DFT results

## As8Ga9N (P31m, No. 157)
AM05 results
remark: doubtful: it includes the strain energy of another functional's geometry
energy of formation: -0.30 eV per atom

## Ag4SrAs2 (R-3m)
HSE results
energy of formation: -0.39 eV per atom

## LaMgPd2 (R-3m, No. 166)
GGA-PBEsol results
energy of formation: -0.71 eV per atom

## AlCu5 (P-62m, No. 189)
LDA+SOC results
remark: doubtful: it includes the strain energy of another functional's geometry
energy of formation: -0.13 eV per atom

## NTi6 (Cmmm, No. 65)
MS-PBEl results
energy of formation: -0.52 eV per atom

## AgGaSSe2Zn (P1, No. 1)
LDA results
remark: doubtful: it includes the strain energy of another functional's geometry
energy of formation: -0.51 eV per atom

## Cu3Zn2Al (Cmmm)
HSE results
energy of formation: -0.17 eV per atom

## CaRuS6Sr2 (I4/m, No. 87)
GGA-PBEsol results
energy of formation: -1.25 eV per atom

## Hg2Cd3S3Te2 (R3m)
HSE results
energy of formation: -0.49 eV per atom

## ordered Zn0.5Cd0.5S0.5Se0.5 (Pmm2, No. 25)
WC results
remark: doubtful: it includes the strain energy of another functional's geometry
energy of formation: -0.65 eV per atom

## PbGe2 (Imm2)
optB88-vdW results
energy of formation: 0.20 eV per atom

## Ga3Al2N3Sb2 (R3m)
PET-OMAD-S (machine-learned potential) results
energy of formation: -0.38 eV per atom

## ordered Hg0.8Zn0.2Se0.4Te0.6 (R3m, No. 160)
SG4 results
energy of formation: -0.17 eV per atom

## ordered ZrI0.5Cl0.5Br2 (Pm, No. 6)
LDA results
remark: doubtful: it includes the strain energy of another functional's geometry
energy of formation: -1.68 eV per atom

## Hg2Te3Zn (I2_12_12_1, No. 24)
GGA-PBEsol results
energy of formation: -0.14 eV per atom

## NbO4Sb (P2_1/c, No. 14)
GGA-PBEsol results
energy of formation: -2.14 eV per atom

## ordered Ge0.5Sn0.5S0.5Se0.5 (Cm, No. 8)
r²SCAN results
remark: doubtful: it relaxed to a cell whose proportions differ from the given one's by over 8%
energy of formation: -0.34 eV per atom

## Al3NiRu2 (P-3m1, No. 164)
LDA results
energy of formation: -0.70 eV per atom

## ilmenite cadmium metastannate
MACE-MPA-0 (machine-learned potential) results
energy of formation: -1.59 eV per atom

## AsF4O4Sb3 (P1, No. 1)
r2SCAN+D3(BJ) results
energy of formation: -1.85 eV per atom

## silver metaborate (C2/c, No. 15)
RPA@r2SCAN results
energy of formation: -1.63 eV per atom

## Co5NiPt3 (P31m, No. 157)
HSE results
energy of formation: -0.26 eV per atom

## CsKPbF6 (P3m1)
LDA results
energy of formation: -2.60 eV per atom

## Mg3Nb2O8 (C2/m, No. 12)
GGA-PBEsol results
energy of formation: -2.75 eV per atom

## Al2NbRh3 (P4/mmm, No. 123)
LDA results
remark: doubtful: it includes the strain energy of another functional's geometry
energy of formation: -0.89 eV per atom

## Hf2NiPt (Amm2, No. 38)
r2SCAN+rVV10 results
energy of formation: -0.83 eV per atom

## In3AlN2As2 (R3m)
GGA-PBEsol results
energy of formation: 0.01 eV per atom

## AgGa3Sc2 (P3m1, No. 156)
MACE-MPA-0 (machine-learned potential) results
energy of formation: -0.51 eV per atom

## HfAuGa (F-43m)
r2SCAN-L results
energy of formation: -0.45 eV per atom

## CaN6 (P2_1/m, No. 11)
vdW-DF results
energy of formation: -0.25 eV per atom
measured: CaN6 (Fddd): formation enthalpy = 3.5 kcal/mol, or 0.0217 eV/atom (298 K)

## AgBaGaZn2 (Imm2, No. 44)
r2SCAN+SOC results
energy of formation: -0.27 eV per atom

## Cu2MgZn4 (I4/mmm, No. 139)
PET-OMAD-S (machine-learned potential) results
energy of formation: -0.09 eV per atom